First-principles data

With DFT (r2SCAN), we obtain for the (101) surface of tetragonal ScTiAg4 in P4/mmm (12.8 Å film) a net magnetic moment of 0.24 μB/atom.
With DFT (LDA), we obtain for the (110) surface of cubic TiVRuSn in F-43m (6.7 Å film) a net magnetic moment of 0.53 μB/atom.
Calculations on trigonal CoAl3 in P-3m1 with BLYP yield a net magnetic moment of 0.12 μB/atom.
Calculations on the (11-20) surface of trigonal TlMnSbI6 in P312 (7.5 Å film) with HISS yield a net magnetic moment of 0.56 μB/atom.
Calculations on cubic Ni3Zn in Pm-3m with DFT (PBEsol) yield a net magnetic moment of 0.30 μB/atom.
Calculations on the (11-20) surface of rhombohedral Pt3Ni5 in R3m (5.3 Å film) with DFT (r2SCAN) yield a net magnetic moment of 0.68 μB/atom.
With PBEsol+SOC, we obtain for the (110) surface of tetragonal Ti2Ag3 in P4/nmm (4.7 Å film) a net magnetic moment of 0.36 μB/atom.
With DFT (PBEsol), we obtain for the (001) surface of monoclinic Fe8Al2Si in C2/m (15.8 Å film) a net magnetic moment of 1.22 μB/atom.
Calculations on rhombohedral Mn3Cr5Fe3Si5 in R3m with OFR2 (remark: doubtful: the run may have ended in a false, metastable or unconverged electronic or spin state) yield a net magnetic moment of 0.79 μB/atom.
Calculations on monoclinic Y2Co2Ga in C2/c with vdW-DF-cx yield a net magnetic moment of 0.10 μB/atom.
Calculations on the (100) surface of tetragonal MnFe2Pt in I4/mmm (5.4 Å film) with hybrid DFT (HSE06) (remark: not the ground state) yield a net magnetic moment of 2.74 μB/atom.
With DFT (LDA), we obtain for orthorhombic Ru3Co2Cu in Amm2 a net magnetic moment of 0.36 μB/atom.
Calculations on a (110) film of Mg2Sc2MnS6 (about 10 Å thick (on the ordered crystal's own axes)) with BLYP yield a net magnetic moment of 0.45 μB/atom.
With DFT (r2SCAN), we obtain for monoclinic Ba2VSe3S in P21 a net magnetic moment of 0.14 μB/atom.
Calculations on the (110) surface of orthorhombic Fe3Ni4 in Immm (10.1 Å film) with DFT (LDA) yield a net magnetic moment of 1.54 μB/atom.
Calculations on the (111) surface of cubic Cs2MnBr6 in Fm-3m (12.2 Å film) with BLYP yield a net magnetic moment of 0.33 μB/atom.